DFT results

Compound	Symmetry	Case	Theory	Remark	Result	observed
AlB2N3	Cmc2_1, no. 36	-	DFT (PBE)	-	calculated widest gap near the Fermi level 4.246 eV; calculated gap between filled and empty levels 4.246 eV	-
CsPbBrCl2	P4/mmm, no. 123	-	DFT (PBE)	-	hole mass (harmonic mean over directions) 0.209 m_e; shear modulus (Hill average) 8.83 GPa; Young's modulus (Hill average) 23.21 GPa; highest zone-centre vibration of the computed cell 100.8 cm⁻¹; Poisson's ratio (Hill average) 0.313	-
MoSeTe	P63mc	-	PBE+D3(BJ)	-	volume 22 Å³/atom	-
6H-zinc(II) sulfide	-	-	DFT (r2SCAN)	-	calculated smallest direct gap 2.985 eV	band gap 3.84 eV (6H)
TaNbCN(11-20) surface	R3m, no. 160	7.8 Å film	DFT (PBE)	-	density of states within about 0.2 eV of the Fermi level 0.406 states/eV per atom	-
Al4TaNb3O16	Immm, no. 71	Ge dopant on an Al site (site 1 of 2), 1 in 4	DFT (LDA)	doubtful: the moment doesn't fit the electron count, so bands are partly filled on this k-mesh	net spin moment of the cell 0.578 μB; largest spin moment on one atom 0.194 μB	-
C15 CaIr2	Fd-3m, no. 227	Ni dopant on an Ir site, 1 in 16	revPBE	-	density of states within about 0.4 eV of the Fermi level 0.860 states/eV per atom	-
tetragonal NaTaO3	P4/mbm	-	MACE-MPA-0+D3(BJ) (machine-learned potential)	-	elastic constant C44 84.13 GPa	-
TaWSe4	-	Fe dopant on a Ta site in a sheet, 1 in 6	DFT (r2SCAN)	doubtful: it includes the strain energy of another functional's geometry	substitution energy 2.2 eV	-
tetrataenite (FeNi)	-	(110) surface plane, 8.7 Å film	DFT (PBEsol)	-	work function 4.7 eV	-
WSSe	R3m, no. 160	-	DFT (LDA)	-	volume 18 Å³/atom	-
Nb3VSe8	P3m1, no. 156	neutral Nb vacancy (site 1 of 3), 36-atom cell	PBE+D3(BJ)	-	density of states within about 0.4 eV of the Fermi level 0.656 states/eV per atom; spin polarisation near the Fermi level -6.27 %; net spin moment of the cell 2.596 μB; largest spin moment on one atom 0.766 μB	-